Compound; Case; Functional; Remark; ¹⁷O quadrupole coupling C_Q (eQV_zz/h) [MHz]
non-crystalline InGaZnO₄ formed by cooling at 3 kelvin per picosecond; "O atom (bonded to 2 In and 2 Zn; 2.63 Å from the defect) at an O vacancy (charge +2; the missing O was bonded to 1 In, 1 Ga and 1 Zn; nearest metals Zn at 2.2 Å, Ga at 2.5 Å, In at 2.7 Å, Ga at 3.2 Å and In at 3.4 Å)"; LAK on r2SCAN geometries; "such values missed their lab check; a learned potential made the glass"; 2.56